| Compound | Symmetry | Theory | Hole mass (harmonic mean over directions) [m_e] |
|---|---|---|---|
| tetragonal In₄GaAl₃As₈ | I4̄m2 | TASK | 0.193 |
| Sr2ZrTiN4 | P4mm | WC | 0.499 |